According to LDA on r2SCAN+rVV10 geometries, a free-standing (001) film of 6 cation layers cut from antipolar orthorhombic (Pbca) HfO2 (indexed on a 10.0 × 5.2 × 5.0 Å cell, bare, doped with 2 La for Hf and 1 O vacancy per 52 Å² cell, dopants in the outermost cation layer) (remark: not checked against measurements) has an E_sol (from h-La2O3, releasing m-HfO2) of -0.691 eV per La and a change in vacuum-level offset upon doping (face nearer the dopants minus far face) of -2.26 eV.

At the r2SCAN+rVV10 level, an isolated slab of 8 cation layers cleaved from bulk α-Al2O3 (corundum, R-3c) along the (01-12) plane (bare (2×2) cell, 1 La_Al per 97 Å², dopants in the cation layer beneath the outermost one, indexed on a 4.8 × 4.8 × 13.0 Å cell) (remark: not checked against measurements) shows a solution energy (taking up hexagonal La2O3 and giving off corundum) of 3.212 eV per La and a change in vacuum-level offset upon doping (face nearer the dopants minus far face) of 0.17 eV.

According to PBEsol on r2SCAN+rVV10 geometries, a vacuum-separated Hf0.5Zr0.5O2 (100) slab containing 6 cation planes and constructed from the non-centrosymmetric orthorhombic structure (space group Pca2_1) (polar axis c, Hf and Zr in alternate planes, 1×2 cell, bare, doped with 1 La for Hf and 1 F for O per 51 Å² cell, dopants in the outermost cation layer at the face with the lower vacuum level before doping) (remark: not checked against measurements; the doped film is only metastable) has a solution energy of lanthanum for host + hexagonal La2O3 + HF → La-doped host + monoclinic HfO2 + H2O of -2.323 eV per La and a change in vacuum level difference upon doping (initially higher-E_vac face minus initially lower-E_vac face) of 0.84 eV.